Formula	Space group	System	Functional	Conduction-band effective mass [m₀]
AlB7N8	Pmm2	P = 1 GPa	PBE+D3(BJ)	0.59